Relaxed structures from a DFT study of these cases:
- a Si dangling bond (backed by three O) with P in place of the Si near the interface of SiO2 on Si0.75Ge0.25(001) strained to Si
- a Si dangling bond (backed by three O) near the interface of SiO2 on Si0.75Ge0.25(001) strained to Si

They can include metastable forms and reference structures, such as a clean host or a free molecule. Learned potentials proposed many of the starting structures, and made any amorphous part.

A periodic cell (Ge20H5O69PSi112, charge -2), relaxed in r2SCAN:
207
Lattice="10.8886 0 0 0 10.8886 0 0.5327 0.1803 30.2467" pbc="T T T"
O 2.843 8.212 0.118
O 8.353 2.726 0.214
Si 1.687 7.129 0.611
Si 3.958 9.328 0.639
Si 1.345 1.291 0.71
Si 4.431 4.14 0.659
Si 7.277 1.594 0.771
Si 9.469 3.776 0.849
Si 7.506 7.403 0.776
Si 9.191 9.127 0.756
Si 2.833 5.43 1.851
Si 5.608 8.217 1.935
Si 2.863 0.044 1.984
Si 8.365 5.532 1.971
Si 0.126 8.226 1.984
Si 5.716 2.797 2.065
Si 8.314 10.863 2.09
Si 0.061 2.58 2.169
Si 4.245 1.427 3.326
Si 1.527 4.057 3.299
Si 4.225 6.801 3.258
Si 7.041 4.171 3.408
Si 9.729 6.824 3.381
Si 1.505 9.566 3.36
Si 6.883 9.556 3.404
Si 9.619 1.289 3.533
Si 2.901 2.772 4.697
Ge 0.155 5.397 4.747
Ge 5.551 5.46 4.74
Si 2.898 8.18 4.651
Si 8.324 8.198 4.692
Si 8.328 2.772 4.782
Ge 0.139 10.829 4.846
Ge 5.526 10.91 4.781
Ge 1.558 6.833 6.125
Ge 6.973 6.86 6.149
Si 4.171 9.503 6.144
Ge 1.547 1.413 6.154
Ge 6.948 1.419 6.179
Si 4.207 4.085 6.154
Si 9.677 4.061 6.189
Si 9.623 9.476 6.189
Si 5.549 2.76 7.543
Si 2.883 5.438 7.536
Si 8.316 5.426 7.517
Si 11.008 8.147 7.517
Si 5.55 8.198 7.526
Si 2.859 10.867 7.526
Si 8.305 10.878 7.538
Si 0.134 2.728 7.556
Si 4.19 1.383 8.867
Si 9.642 1.374 8.904
Si 1.527 4.066 8.89
Si 6.963 4.078 8.888
Si 4.208 6.836 8.9
Si 9.653 6.797 8.876
Si 1.491 9.504 8.87
Si 6.93 9.532 8.891
Si 8.298 8.157 10.211
Si 2.882 2.731 10.263
Si 8.304 2.742 10.274
Ge 5.566 5.424 10.276
Ge 11.002 5.396 10.26
Si 2.853 8.197 10.258
Ge 10.986 10.84 10.277
Ge 5.525 10.903 10.262
Si 9.59 9.459 11.646
Ge 1.526 1.361 11.67
Ge 6.9 1.416 11.701
Si 4.214 4.054 11.69
Si 9.652 4.055 11.696
Ge 1.519 6.79 11.67
Ge 6.973 6.826 11.69
Si 4.157 9.562 11.676
Si 11.024 2.709 13.035
Si 10.925 8.094 12.999
Si 5.54 8.227 12.986
Si 8.223 10.804 12.978
Si 2.907 5.409 13.059
Si 8.328 5.415 13.084
Si 2.85 10.887 13.123
Si 5.521 2.771 13.153
Si 9.599 1.275 14.243
Si 1.409 9.419 14.307
Si 1.547 4.042 14.397
Si 4.253 6.876 14.361
Si 6.869 9.516 14.418
Si 4.168 1.414 14.547
Si 6.968 4.12 14.491
Si 9.634 6.792 14.487
Si 10.879 10.732 15.576
Si 8.362 2.634 15.69
Si 2.789 8.143 15.694
Ge 11.076 5.396 15.806
Ge 5.754 5.725 15.831
Si 8.26 8.21 15.793
Si 3.013 2.963 15.93
Ge 5.562 10.907 15.895
O 1.055 0.853 16.322
Si 10.062 3.602 16.973
Si 7.284 1.151 17.143
Si 4.192 4.594 17.072
Si 1.797 6.562 17.117
Si 3.942 9.596 17.089
Si 9.4 9.745 17.087
Si 0.801 1.996 17.436
O 2.308 2.611 17.443
Ge 6.922 7.172 17.491
O 3.012 5.595 17.658
O 8.352 10.894 17.66
H 3.019 10.511 17.819
H 9.636 3.964 18.339
O 5.002 3.974 18.353
O 1.095 7.208 18.449
O 9.981 8.97 18.428
O 6.797 2.007 18.458
Si 5.328 8.556 18.606
O 11.216 1.223 18.787
Si 6.309 3.408 19.1
O 7.536 4.478 19.168
O 9.583 6.424 19.215
Si 10.625 7.679 19.172
Si 7.994 6.039 19.371
O 5.917 9.854 19.464
O 4.751 7.536 19.779
Si 10.919 1.249 20.363
O 5.835 3.121 20.61
O 9.327 1.18 20.721
O 11.04 8.153 20.673
O 0.651 2.618 20.931
O 4.643 0.803 21.036
O 7.73 6.351 20.967
Si 5.63 10.416 20.956
O 0.701 10.795 20.999
O 3.244 2.986 21.251
Si 4.559 7.682 21.381
Si 4.707 2.363 21.47
O 1.575 4.987 21.65
Si 10.937 9.45 21.632
O 7.035 10.893 21.576
O 3.031 7.288 21.744
Si 8.589 0.264 21.846
Si 1.771 3.366 21.81
O 4.924 9.213 21.794
O 9.357 9.727 21.897
O 5.515 6.691 22.222
Si 7.018 6.129 22.407
Si 2.317 6.094 22.568
O 6.998 4.566 22.86
O 5.198 2.561 23.005
O 0.795 9.182 23.038
O 8.723 0.998 23.271
O 1.523 2.851 23.319
O 3.463 5.265 23.354
O 7.718 6.975 23.602
O 1.326 6.712 23.681
Si 6.204 3.53 23.831
H 1.983 3.256 24.061
Si 0.662 8.086 24.215
O 10.007 7.802 24.507
Si 8.088 1.232 24.731
O 7.195 2.583 24.685
O 5.356 4.418 24.887
Si 3.926 5.157 24.89
Si 8.578 7.237 24.949
O 7.196 10.817 25.145
O 4.036 6.627 25.537
O 2.772 4.233 25.558
O 1.353 8.587 25.582
O 9.328 1.476 25.735
O 8.758 5.83 25.745
O 7.915 8.37 25.908
O 5.406 8.886 25.972
Si 6.868 9.587 26.167
O 0.757 2.758 26.37
P 2.196 9.598 26.543
Si 4.497 7.716 26.652
Si 10.171 2.263 26.866
Si 2.037 3.615 26.862
O 9.345 3.622 27.23
Si 8.965 5.208 27.236
O 3.155 8.448 27.237
O 3.102 2.657 27.602
O 5.252 4.204 27.639
O 1.096 9.841 27.704
O 6.932 10.229 27.652
O 1.625 4.849 27.802
O 5.336 6.882 27.767
O 10.166 6.047 27.95
O 10.423 1.17 28.038
O 5.373 1.487 27.957
O 7.564 5.409 28.006
Si 4.568 2.857 28.262
Si 5.988 5.494 28.329
Si 6.155 0.279 28.733
Si 0.581 5.57 28.811
Si 11.111 10.76 28.755
O 10.001 9.79 29.418
O 1.383 6.771 29.525
O 5.106 10.232 29.531
H 7.745 7.335 29.588
O 7.227 0.99 29.695
O 4.464 3.146 29.844
O 10.94 4.465 29.847
O 5.767 5.403 29.929
O 1.155 0.37 29.959
H 2.398 2.5 30.053

A periodic cell (Ge20H5O69PSi112), relaxed in r2SCAN:
207
Lattice="10.8886 0 0 0 10.8886 0 0.5327 0.1803 30.2467" pbc="T T T"
O 2.822 8.192 0.14
O 8.331 2.709 0.227
Si 4.409 4.126 0.627
Si 1.66 7.103 0.589
Si 3.941 9.318 0.615
Si 1.308 1.264 0.683
Si 7.249 1.571 0.747
Si 7.473 7.379 0.741
Si 9.166 9.111 0.73
Si 9.454 3.768 0.822
Si 2.813 5.413 1.838
Si 5.593 8.199 1.921
Si 2.84 0.036 1.967
Si 5.691 2.779 2.043
Si 8.339 5.523 1.952
Si 0.109 8.209 1.964
Si 8.293 10.851 2.076
Si 0.046 2.575 2.156
Si 4.212 6.775 3.245
Si 4.228 1.406 3.316
Si 1.503 4.052 3.296
Si 1.482 9.556 3.341
Si 7.013 4.155 3.388
Si 9.712 6.805 3.366
Si 6.86 9.546 3.392
Si 9.611 1.27 3.513
Si 2.881 8.17 4.646
Si 2.883 2.758 4.7
Ge 0.149 5.4 4.745
Ge 5.542 5.448 4.733
Si 8.305 8.185 4.7
Si 8.318 2.756 4.773
Ge 0.129 10.819 4.836
Ge 5.52 10.908 4.777
Ge 1.526 1.395 6.144
Si 4.198 4.078 6.146
Ge 1.544 6.827 6.118
Ge 6.952 6.84 6.138
Si 4.164 9.5 6.132
Ge 6.938 1.408 6.169
Si 9.67 4.058 6.173
Si 9.617 9.474 6.185
Si 5.554 2.756 7.543
Si 2.878 5.445 7.534
Si 8.31 5.429 7.515
Si 11.012 8.148 7.524
Si 5.552 8.194 7.523
Si 2.851 10.872 7.525
Si 8.3 10.885 7.541
Si 0.134 2.725 7.553
Si 4.191 1.38 8.868
Si 9.645 1.369 8.914
Si 1.521 4.07 8.891
Si 6.955 4.083 8.895
Si 4.212 6.83 8.906
Si 9.658 6.79 8.878
Si 1.484 9.512 8.882
Si 6.923 9.535 8.892
Si 8.302 8.162 10.218
Si 2.888 2.739 10.269
Si 8.306 2.746 10.29
Ge 5.579 5.439 10.289
Ge 11.01 5.403 10.271
Si 2.857 8.2 10.273
Ge 5.53 10.911 10.268
Ge 11.002 10.858 10.294
Si 9.601 9.473 11.646
Ge 1.538 1.372 11.681
Ge 6.896 1.417 11.703
Si 4.224 4.069 11.694
Si 9.661 4.064 11.706
Ge 1.518 6.793 11.674
Ge 6.982 6.833 11.698
Si 4.17 9.568 11.684
Si 10.941 8.104 13.011
Si 5.562 8.238 13.001
Si 8.229 10.825 12.988
Si 11.044 2.72 13.053
Si 2.916 5.433 13.071
Si 8.34 5.433 13.1
Si 2.863 10.906 13.138
Si 5.542 2.784 13.164
Si 9.61 1.29 14.255
Si 1.421 9.433 14.319
Si 1.559 4.061 14.415
Si 4.271 6.889 14.376
Si 6.885 9.531 14.435
Si 6.981 4.138 14.509
Si 9.651 6.802 14.507
Si 4.188 1.423 14.566
Si 10.9 10.754 15.594
Si 8.379 2.653 15.707
Si 2.806 8.16 15.706
Ge 11.094 5.414 15.829
Ge 5.773 5.745 15.849
Si 8.278 8.224 15.814
Ge 5.583 10.921 15.912
Si 3.029 2.978 15.952
O 1.076 0.894 16.303
Si 10.08 3.618 16.992
Si 4.21 4.609 17.091
Si 1.815 6.582 17.138
Si 3.958 9.615 17.098
Si 9.424 9.761 17.11
Si 7.303 1.167 17.161
Si 0.816 2.006 17.455
O 2.323 2.627 17.453
Ge 6.94 7.188 17.509
O 3.03 5.613 17.661
O 8.373 10.911 17.661
H 3.028 10.54 17.803
O 5.024 3.989 18.358
H 9.648 3.988 18.352
O 10.001 8.982 18.437
O 6.81 2.021 18.462
O 1.111 7.228 18.458
Si 5.337 8.572 18.621
O 0.33 1.202 18.775
Si 6.326 3.42 19.119
O 7.554 4.489 19.16
O 9.598 6.437 19.214
Si 10.642 7.692 19.195
Si 8.015 6.043 19.389
O 5.924 9.872 19.459
O 4.755 7.544 19.772
Si 10.928 1.251 20.362
O 5.849 3.131 20.62
O 9.337 1.188 20.717
O 11.053 8.165 20.689
O 0.666 2.634 20.884
O 4.647 0.816 21.026
O 7.739 6.353 20.973
Si 5.636 10.43 20.959
O 0.713 10.804 21.006
O 3.253 3.004 21.23
Si 4.56 7.689 21.381
Si 4.708 2.373 21.471
O 1.576 5 21.627
Si 10.946 9.466 21.649
O 7.042 10.904 21.569
O 3.031 7.298 21.736
Si 8.595 0.275 21.846
Si 1.775 3.379 21.783
O 4.931 9.22 21.786
O 9.365 9.739 21.899
O 5.516 6.691 22.209
Si 7.015 6.129 22.411
Si 2.315 6.101 22.555
O 6.995 4.567 22.864
O 5.189 2.566 23.007
O 0.795 9.194 23.057
O 8.721 1.011 23.271
O 1.513 2.849 23.283
O 3.458 5.266 23.341
O 7.711 6.98 23.601
O 1.325 6.715 23.672
Si 6.197 3.532 23.835
H 1.98 3.24 24.029
Si 0.658 8.08 24.218
O 10.005 7.79 24.513
Si 8.07 1.228 24.726
O 7.182 2.581 24.693
O 5.348 4.422 24.89
Si 3.912 5.151 24.877
Si 8.573 7.232 24.946
O 7.178 10.807 25.128
O 2.76 4.216 25.539
O 4.006 6.616 25.542
O 1.345 8.565 25.597
O 8.739 5.821 25.743
O 9.3 1.452 25.75
O 7.909 8.363 25.91
O 5.393 8.871 25.956
Si 6.854 9.575 26.142
O 0.735 2.74 26.355
P 2.183 9.587 26.541
Si 4.481 7.709 26.64
Si 2.016 3.6 26.833
Si 10.152 2.249 26.859
O 9.334 3.611 27.238
Si 8.942 5.194 27.225
O 3.152 8.451 27.246
O 3.072 2.645 27.594
O 5.226 4.194 27.637
O 6.91 10.215 27.636
O 1.083 9.821 27.72
O 1.602 4.834 27.78
O 5.321 6.878 27.765
O 10.413 1.166 28.049
O 5.349 1.478 27.953
O 7.545 5.39 28.01
O 10.134 6.037 27.959
Si 4.538 2.846 28.243
Si 5.967 5.486 28.309
Si 6.134 0.264 28.704
Si 11.081 10.74 28.741
Si 0.561 5.552 28.782
O 9.958 9.768 29.403
O 1.361 6.751 29.514
O 5.089 10.22 29.521
H 7.724 7.322 29.553
O 7.206 0.963 29.684
O 4.43 3.131 29.835
O 10.938 4.45 29.841
O 5.744 5.396 29.92
O 1.089 0.322 29.995
H 2.364 2.452 30.008

A periodic cell (Ge20H5O69PSi112), relaxed in HSE06:
207
Lattice="10.8886 0 0 0 10.8886 0 0.5327 0.1803 30.2467" pbc="T T T"
O 2.831 8.185 0.168
O 8.329 2.71 0.257
Si 4.416 4.133 0.636
Si 1.669 7.095 0.608
Si 3.946 9.311 0.638
Si 1.312 1.254 0.695
Si 9.178 9.111 0.747
Si 7.251 1.569 0.764
Si 9.454 3.766 0.846
Si 7.484 7.378 0.77
Si 2.826 5.415 1.856
Si 5.599 8.195 1.94
Si 2.835 0.024 1.983
Si 8.341 5.519 1.977
Si 0.114 8.201 1.978
Si 5.689 2.776 2.052
Si 8.298 10.848 2.087
Si 0.054 2.569 2.164
Si 4.224 1.403 3.322
Si 1.51 4.048 3.303
Si 4.217 6.775 3.261
Si 7.011 4.149 3.398
Si 9.714 6.803 3.38
Si 1.483 9.546 3.356
Si 6.866 9.544 3.401
Si 9.614 1.268 3.521
Si 2.885 2.755 4.706
Ge 5.543 5.444 4.743
Si 2.885 8.167 4.657
Si 8.309 8.184 4.707
Si 8.32 2.754 4.777
Ge 0.154 5.396 4.75
Ge 0.129 10.815 4.843
Ge 5.52 10.907 4.781
Ge 1.527 1.394 6.148
Ge 1.547 6.823 6.124
Ge 6.954 6.839 6.143
Si 4.165 9.499 6.137
Ge 6.939 1.406 6.172
Si 4.197 4.074 6.153
Si 9.671 4.055 6.175
Si 9.616 9.471 6.192
Si 5.554 2.754 7.544
Si 2.879 5.441 7.539
Si 8.313 5.426 7.515
Si 11.012 8.146 7.524
Si 5.551 8.194 7.524
Si 2.853 10.869 7.526
Si 8.3 10.882 7.543
Si 0.133 2.724 7.555
Si 4.191 1.379 8.864
Si 9.643 1.369 8.911
Si 1.521 4.067 8.889
Si 6.957 4.08 8.891
Si 4.21 6.83 8.904
Si 9.657 6.788 8.875
Si 1.485 9.509 8.878
Si 6.923 9.533 8.89
Si 8.301 8.16 10.211
Si 2.888 2.737 10.262
Si 8.304 2.744 10.285
Ge 5.58 5.437 10.282
Ge 11.009 5.403 10.266
Si 2.854 8.199 10.268
Ge 5.53 10.91 10.264
Ge 11.001 10.856 10.286
Si 9.6 9.47 11.636
Ge 1.538 1.369 11.671
Ge 6.895 1.416 11.701
Si 4.222 4.066 11.684
Si 9.658 4.063 11.696
Ge 1.517 6.793 11.672
Ge 6.98 6.832 11.69
Si 4.166 9.568 11.675
Si 11.041 2.719 13.035
Si 10.937 8.108 13.004
Si 5.555 8.237 12.987
Si 8.23 10.819 12.979
Si 2.917 5.43 13.059
Si 8.337 5.431 13.087
Si 2.861 10.903 13.128
Si 5.535 2.784 13.155
Si 9.613 1.288 14.237
Si 1.421 9.436 14.312
Si 1.555 4.057 14.394
Si 4.267 6.888 14.362
Si 6.879 9.527 14.418
Si 6.976 4.137 14.491
Si 9.642 6.803 14.489
Si 4.181 1.421 14.553
Si 10.893 10.754 15.581
Si 8.375 2.65 15.677
Si 2.805 8.157 15.692
Ge 11.092 5.413 15.797
Ge 5.771 5.747 15.833
Si 8.26 8.215 15.797
Si 3.015 2.974 15.934
Ge 5.579 10.917 15.893
O 1.057 0.877 16.322
Si 10.072 3.62 16.956
Si 7.3 1.169 17.134
Si 4.202 4.605 17.067
Si 1.81 6.577 17.115
Si 3.959 9.609 17.085
Si 9.408 9.755 17.078
Si 0.802 2.013 17.446
O 2.308 2.629 17.429
Ge 6.932 7.183 17.504
O 3.023 5.608 17.634
O 8.367 10.91 17.628
H 3.027 10.536 17.781
O 5.024 3.988 18.327
H 9.624 4.007 18.305
O 6.81 2.032 18.428
O 1.095 7.219 18.428
O 9.992 8.969 18.395
Si 5.33 8.574 18.619
O 11.204 1.25 18.786
Si 6.319 3.42 19.096
O 7.546 4.487 19.152
O 9.59 6.441 19.209
Si 10.634 7.693 19.168
Si 8.012 6.037 19.386
O 5.911 9.874 19.454
O 4.755 7.551 19.775
Si 10.919 1.275 20.371
O 5.83 3.124 20.589
O 9.332 1.209 20.734
O 11.054 8.186 20.65
O 0.657 2.647 20.91
O 4.64 0.815 21.019
O 7.742 6.338 20.97
Si 5.629 10.434 20.952
O 0.703 10.819 20.992
O 3.245 3.003 21.235
Si 4.568 7.697 21.382
Si 4.701 2.372 21.456
Si 10.937 9.475 21.62
O 7.038 10.908 21.554
O 1.58 5.003 21.655
O 3.046 7.293 21.739
Si 8.588 0.274 21.84
Si 1.775 3.383 21.802
O 4.927 9.228 21.783
O 9.356 9.74 21.862
O 5.537 6.717 22.214
Si 7.026 6.133 22.413
Si 2.323 6.111 22.569
O 6.979 4.575 22.869
O 5.194 2.565 22.986
O 0.775 9.2 23.031
O 8.713 0.974 23.28
O 1.523 2.848 23.299
O 3.461 5.28 23.359
O 7.745 6.969 23.598
O 1.337 6.743 23.676
Si 6.19 3.526 23.827
H 1.975 3.247 24.046
Si 0.662 8.106 24.21
O 10.02 7.804 24.535
Si 8.067 1.224 24.728
O 7.181 2.575 24.67
O 5.331 4.39 24.892
Si 3.912 5.144 24.891
Si 8.587 7.24 24.951
O 7.17 10.818 25.157
O 2.748 4.226 25.553
O 4.03 6.602 25.559
O 1.361 8.627 25.566
O 9.298 1.47 25.742
O 8.755 5.838 25.759
O 7.907 8.373 25.899
O 5.396 8.866 25.98
Si 6.852 9.577 26.159
O 0.741 2.733 26.375
P 2.197 9.601 26.55
Si 4.482 7.701 26.655
Si 2.018 3.598 26.847
Si 10.151 2.249 26.86
O 9.341 3.615 27.238
Si 8.952 5.198 27.235
O 3.142 8.439 27.234
O 3.087 2.653 27.599
O 5.251 4.187 27.652
O 1.086 9.826 27.715
O 6.903 10.212 27.654
O 1.599 4.819 27.804
O 5.317 6.87 27.783
O 10.399 1.15 28.037
O 5.348 1.476 27.987
O 7.554 5.4 28.014
O 10.144 6.03 27.977
Si 4.546 2.851 28.258
Si 5.978 5.484 28.321
Si 6.136 0.261 28.727
Si 11.082 10.737 28.739
Si 0.565 5.544 28.804
O 9.976 9.762 29.421
O 1.374 6.733 29.538
H 7.738 7.312 29.584
O 5.1 10.218 29.552
O 7.209 0.96 29.703
O 4.421 3.151 29.843
O 10.933 4.454 29.868
O 5.76 5.392 29.931
O 1.091 0.339 29.982
H 2.403 2.44 30.041
